Simulation summary

| Crystal | Case | Theory | Remark | Principal ¹¹B hyperfine value (smallest in size) [MHz] | Principal ¹¹B hyperfine value (middle in size) [MHz] | Principal ¹¹B hyperfine value (largest in size) [MHz] | Core-polarization part of the isotropic ¹¹B hyperfine coupling [MHz] |
|---|---|---|---|---|---|---|---|
| h-boron nitride | complex of silicon incorporated on the boron sublattice and a boron monovacancy, at the measured lattice, charge -3, spin 1/2, about C1 symmetry, nucleus: B with 3 N at 1.42 to 1.47 Å, 3.23 Å from the atom with the most spin | DFT-HSE06 | in a test radical the isotropic part was over 25% off the all-electron value | 1.24 | -1.81 | -1.85 | 0.48 |